DFT results

Compound & Symmetry & Case & Functional & Remark & Result \\
\hline
product complex for the gas-phase protonolysis reaction RhCl(CO)$_{2}$ + HBr → RhBr(CO)$_{2}$ + HCl & - & singlet state & ωB97M-V//ωB97X-D3(BJ) & not checked against measurements & enthalpy at 298 K relative to the separated reactants -94.6 kJ/mol \\
corundum (Al$_{2}$O$_{3}$) & - & defect pair of the O self-interstitial and a Ga substitutional on Al, charge -1, spin 1/2, about C1 symmetry, nucleus: O with 3 Al at 1.85 to 1.98 Å and 1 O at 1.86 Å, part of the defect and with the most spin & PBEsol on HSE06 geometries & this charge is never the stable one & isotropic ¹⁷O hyperfine coupling a -42.7 MHz; axial ¹⁷O hyperfine coupling b (A∥ = a + 2b) -79.0 MHz; quadrupole coupling eQVzz/h of ¹⁷O -5.28 MHz; net spin on the atom (in its Voronoi cell) 0.453 electrons \\
Na-Y co-doped h-BN-like ZnO (16.7% Na, 16.7% Y of cation sites), constrained to be planar & - & 0 GPa, Zn$_{32}$Na$_{8}$Y$_{8}$O$_{48}$ quasirandom supercell, single configuration & HSE06 on r2SCAN+rVV10 geometries & this method missed its lab check & calculated band gap (counting any defect levels) 2.9 eV \\
reaction AlH3(N(CH3)3)* → AlH2(N(CH3)3)* + H* on Ru(0001) precovered with 2.5 acac per nm² & - & 1.59 nm² cell, acac: acetylacetonate & harmonic transition-state theory on RPBE//rev-vdW-DF2 & may be too fast, as any rise to the separated fragments isn't counted & log10 of the forward rate constant in s⁻¹ (200 °C) 13.0; log10 of the forward rate constant in s⁻¹ (300 °C) 13.1; log10 of the forward rate constant in s⁻¹ (400 °C) 13.1; log10 of the reaction probability per collision from the gas (300 °C, if the layer doesn't block it) 0.0 \\
monoclinic HfO$_{2}$ & #14 & defect pair of an interstitial H atom and a Ta substitutional on Hf, total spin moment of 1 μB in the +1 charge state and 0 μB in the 0 charge state, with a metastable structure in the +1 charge state & HISS & one charge is never the lowest (negative U); a lower electronic state was found; one vibration describes it poorly; the host also self-traps holes; such barriers missed their lab check, and real ones can be far lower & classical capture barrier from the configuration-coordinate curves (hole capture at charge 0) 0.49 eV; Marcus capture barrier (hole capture at charge 0) 0.04 eV \\
missing gallium atom with 2 added H near the interface of amorphous Al$_{2}$O$_{3}$ on amorphous InGaZnO$_{4}$ & - & 2.2 Å deep in a-InGaZnO$_{4}$, measured from interface 1 & HSE06 & one site in one model; a broken-symmetry spin state & net spin moment (charge state +4) 1 μB; largest Hirshfeld spin of one atom, on O (charge state +4) 0.94 μB \\
rhombohedral LaAlO$_{3}$ & - & W substitutional on Al & HSE06 & spin-orbit coupling matters here, and is left out; less sure for a partly filled d or f shell; r2SCAN misplaces the host's 4f levels; a charge may not be stable; the host's gap may be too narrow & transition level above valence band (0/-1) 5.45 eV; transition level below conduction band (0/-1) 0.03 eV \\
amorphous indium-gallium oxide (2:1 In:Ga) & - & In atom (bonded to 6 O; 3.56 Å from the defect) at an O vacancy (charge 0; the missing O was bonded to 2 In and 1 Ga; nearest metals In at 1.6 Å, Ga at 1.7 Å, In at 2.6 Å, In at 3.3 Å and In at 3.6 Å) & HSE06 on r2SCAN geometries & such values missed their lab check, which had only other elements; a learned potential made the glass & quadrupole coupling C_Q of ¹¹⁵In 58 MHz \\
monoclinic Ga$_{2}$O$_{3}$ & - & defect pair of a missing O atom and a Ca substitutional on Ga, with the Ga site 4-coordinated by O (⟨d⟩ = 1.84 Å) and the O site 3-coordinated by Ga (⟨d⟩ = 1.91 Å), net spin moment 1 μ_B at q = +2, 0 μ_B at q = +1, q = +1 metastable & r2SCAN & one charge would lose its carrier to a band; from an extrapolated curve; such barriers missed their lab check, and real ones can be far lower & Marcus capture barrier (electron capture at charge +2) 1.20 eV \\
bare Mo(110) & - & band of the antisymmetric deformation of CH3 bonded to three Mo (mixed with the umbrella of CH3 bonded to three Mo; the lower in wavenumber of 2 such; one mode per cell) at the reacting site after the step AlMe2(OiPr) → AlMe(OiPr)* + Me*, 1.1 nm² cell & rev-vdW-DF2 & such values missed their lab check in r2SCAN+rVV10; the product may have lower forms & harmonic wavenumber 1253 cm-1 \\
bare Si0.5Ge0.5(100), with buckled dimers (p(2×2)) & - & etch step CH3F(g) → CH3 (on 1 Ge) + F (on 1 Si) (CH3F breaking its C-F bond), 1.22 nm² cell & r2SCAN+rVV10 & not checked against measurements; one random arrangement of the alloy & adsorption energy before reaction (negative if bound) -0.45 eV; reaction energy (from the separated reactants to the product) -3.20 eV \\
h-BN & - & defect pair of a C substitutional on B and an Al substitutional on B, q=0, site symmetry C1, expt. lattice & r2SCAN & - & mean distance from C to 2 N neighbours (for the defect's C) 1.389 Å; net spin moment 1 μB \\
an extra C atom in amorphous Ti35Al15N50 & - & in one cell, at the highest saddle of the easiest endless path, with nearby atoms N 1.81, Ti 2.00, Ti 2.02, Ti 2.06, Ti 2.19, Ti 2.24 Å away, without zero-point energy & r2SCAN & not checked against measurements; a site's energy may be too low, if the glass itself settled; a most stable site has a host atom moved to another place, and a lower one may have been missed; an unconverged hop may be higher; for H in metallic glasses such barriers are mostly above the measured ones; a learned potential made the glass & activation energy of diffusion 3.66 eV \\
amorphous gallium-zinc oxide (1:5 Ga:Zn) & - & O atom (bonded to 1 Ga and 2 Zn; 3.79 Å from the defect) at an O vacancy with one H 2.8 Å away (charge -1; as H on metal; the missing O was bonded to 1 Ga and 2 Zn; the metals nearest to the vacant site are Zn at 1.5 Å, Ga at 1.6 Å, Zn at 1.9 Å, Zn at 3.2 Å and Zn at 3.5 Å) & HSE06 on r2SCAN geometries & such values missed their lab check; a learned potential made the glass; metals trap two of the electrons, and in HSE06 such forms are almost never as stable as charge +1 & quadrupole coupling C_Q of ¹⁷O 5.67 MHz \\
aqueous-phase scission of the titanium–oxygen bond in Ti(OH)$_{3}$-OTi(OH)$_{3}$ (a molecular model for TiO$_{2}$) by HF & - & no added explicit water, 1 mol L⁻¹ etchant, pathway initiated by coordination of the incoming group at the metal & ωB97M-V/SMD//B3LYP-D4 & this method missed its lab check; the metal has fewer neighbors than in many solids, so may react far more easily than its film; the metal may hold too few waters; ωB97M-V's barriers on metals are below measured ones; forms with a further bridge, which can be much lower, were left out & Gibbs energy barrier at 25 °C (largest rise from the reactants or any minimum reached first) 70.4 kJ/mol; log10 of the Eyring rate per bond in s⁻¹ (25 °C, 1 mol/L of etchant) 0.5 \\
V_Ga near the interface of pseudomorphic Al$_{0.25}$Ga$_{0.75}$N on GaN(0001) & - & depth 4.2 Å in Al$_{0.25}$Ga$_{0.75}$N from interface 1, GaN Ga-face (0001) contacting Al$_{0.25}$Ga$_{0.75}$N, bonded to 4 N & r2SCAN & one site in one model; a metastable level in HSE06; a broken-symmetry spin state; the same calculation in HSE06 missed its lab check & transition level above valence band of GaN (+1/0) 0.02 eV \\
GaAl3P4 & P-43m & Sb on Al's site, an ordered alloy & DD-RSH-CAM & a charge may not be stable & transition level above valence band (0/-1) 2.46 eV; transition level below conduction band (0/-1) 0.01 eV \\
reaction Ti(CH3)2(NH3)Cp2* → Ti(CH3)2Cp2* + NH3* on N/Ti-terminated TiN(100) & - & - & rev-vdW-DF2 & this method missed its lab check & activation barrier from the adsorbed reactant 0.67 eV \\
rock salt Al0.67Sc0.33N with C on 4.17% of the anion sites and O on 4.17% of the anion sites & - & 0 GPa, Al$_{32}$Sc$_{16}$C$_{2}$N$_{44}$O$_{2}$ quasirandom supercell, single configuration & PBEsol & the same calculation in r2SCAN+rVV10 missed its lab check & energy relative to the wurtzite phase 42.6 meV per formula unit \\
4H-SiC & - & defect pair of a missing C atom and a Ga substitutional on Si, 4H phase, charge state +1, on the C site coordinated by 4 Si at 1.89 Å and the Si site coordinated by 4 C at 1.89 to 1.90 Å & r2SCAN & such values missed their lab check; the frozen core may make Si's shifts 10 to 20% too large & initial-state Si 2p binding-energy shift from the perfect crystal (mean over 2 atoms 2.5 Å from the defect's centre, the lower in value of 2 sorts there) 1.01 eV; initial-state Si 2p binding-energy shift from the perfect crystal (one atom 2.5 Å from the defect's centre, the higher in value of 2 sorts there) 1.12 eV; initial-state Si 2p binding-energy shift from the perfect crystal (mean over 2 atoms 3.7 Å from the defect's centre) 0.16 eV; initial-state Si 2p binding-energy shift from the perfect crystal (mean over 2 atoms 3.9 Å from the defect's centre) 0.19 eV \\
amorphous In2O3 & - & In atom (bonded to 6 O at 2.14 to 2.45 Å), defect-free, quenched sample 5 & LAK on r2SCAN geometries & such values missed their lab check, which had only other elements; a learned potential made the glass & quadrupole coupling C_Q of ¹¹⁵In 252 MHz \\
Ge(100)-2×1 with the dangling bond of every dimer atom saturated by one Br & - & etch step (*Ge)2(*GeBr)GeBr + H2O(g) → (*Ge)2GeBr(OH) + *GeHBr (H2O breaking the Ge-Ge dimer bond), cell area 1.28 nm² & HSE06-D3(BJ)//r2SCAN+rVV10 & its k-points omit Γ, so the gap may be too wide & calculated gap of the thin slab with its surface states (before the step) 1.64 eV; highest occupied level of the slab (before the step, relative to vacuum) -6.29 eV; lowest unoccupied level of the slab (before the step, relative to vacuum) -4.66 eV; calculated gap of the thin slab with its surface states (at the transition state) 1.64 eV; calculated gap of the thin slab with its surface states (with the products adsorbed) 1.67 eV \\
PtSSe(S-Pt-Se)/PtSe$_{2}$ on sliding AbC AcB → AbC BaC, PtSSe on top and its atoms listed from the bottom & - & stacking order: bottom → top, anions: uppercase, in-plane lattices: strained to match & LDA & not checked against measurements; the LDA lacks long-range dispersion & interlayer binding energy (in AbC BaC stacking) 17.93 meV/Å² \\
LaF3(0001) & - & ligand transfer F* + SiCl3(CH3) → Cl* + SiFCl2(CH3), which hands Cl to a top La atom (originally bonded to 9 F), 1.33 nm² cell & RPBE//r2SCAN+rVV10 & r2SCAN+rVV10 missed its lab check on barriers; other bonds change too & activation barrier (from the start of the path) 0.52 eV; transition-state energy (relative to the separated reactants) 0.83 eV; reverse barrier (from the adsorbed products) 0.94 eV; overall barrier (largest rise from any state to a later one, desorption included) 0.87 eV \\